Simulation summary

CrS [P63/mmc]
functional: HSE06 hybrid DFT
remark: not the ground state; without LO-TO splitting
maximum zone-center phonon frequency (no LO-TO splitting): 281 cm-1

Mn2CoSn [F-43m], +2.4% uniaxial strain along [111], other dimensions held
functional: MACE-MPA-0 (machine-learned potential)
remark: without LO-TO splitting
maximum zone-center phonon frequency (no LO-TO splitting): 200 cm-1

LiInGeF6 [P312]
functional: LC-ωPBE
remark: without LO-TO splitting
maximum zone-center phonon frequency (no LO-TO splitting): 622 cm-1

InGa₆P₅As₂ [#160], -2.25% [112̄0] uniaxial strain, lateral dimensions fixed
functional: PET-OMat-S (machine-learned potential)
remark: without LO-TO splitting
maximum zone-center phonon frequency (no LO-TO splitting): 369 cm-1

Ba2CdIn2O6 [C2/m]
functional: MACE-MPA-0 (machine-learned potential)
remark: without LO-TO splitting
maximum zone-center phonon frequency (no LO-TO splitting): 607 cm-1

Hf₂ZrIn₃ [#65]
functional: r2SCAN meta-GGA
remark: without LO-TO splitting
maximum zone-center phonon frequency (no LO-TO splitting): 196 cm-1

MgBi2O4 [C2/m]
functional: DFT (PBEsol)
remark: without LO-TO splitting
maximum zone-center phonon frequency (no LO-TO splitting): 510 cm-1

LiCd₂GaS₄ [#121], (001) plane strained biaxially by +3%, remaining dimensions unchanged
functional: HSE06 hybrid DFT
remark: without LO-TO splitting
maximum zone-center phonon frequency (no LO-TO splitting): 322 cm-1

VMn₃Ge₂C₂ [#156]
functional: SevenNet-l3i5 (machine-learned potential)
remark: without LO-TO splitting
maximum zone-center phonon frequency (no LO-TO splitting): 535 cm-1

NiAs-type SnCu, (101̄0) plane strained biaxially by +2.4%, remaining dimensions unchanged
functional: DFT (PBEsol)
remark: without LO-TO splitting
maximum zone-center phonon frequency (no LO-TO splitting): 203 cm-1

BaCoSiO₆ [#149]
functional: DFT (PBEsol)
remark: not the ground state; without LO-TO splitting
maximum zone-center phonon frequency (no LO-TO splitting): 703 cm-1

CuGaSn₂O₆ [#146]
functional: SevenNet-l3i5 (machine-learned potential)
remark: without LO-TO splitting
maximum zone-center phonon frequency (no LO-TO splitting): 553 cm-1

CaBiO3 [R3], at 10 GPa
functional: r2SCAN+D3(BJ)-ATM
remark: without LO-TO splitting
maximum zone-center phonon frequency (no LO-TO splitting): 661 cm-1

AlB₂As₃ [#119], under an applied pressure of 10 GPa
functional: DFT (PBEsol)
remark: without LO-TO splitting
maximum zone-center phonon frequency (no LO-TO splitting): 701 cm-1

Sr₂MgZn [#123]
functional: r2SCAN meta-GGA
remark: without LO-TO splitting
maximum zone-center phonon frequency (no LO-TO splitting): 165 cm-1

Cs₂AgAs [#63], under biaxial strain of +3% in the (001) plane
functional: r2SCAN+D4
remark: without LO-TO splitting
maximum zone-center phonon frequency (no LO-TO splitting): 211 cm-1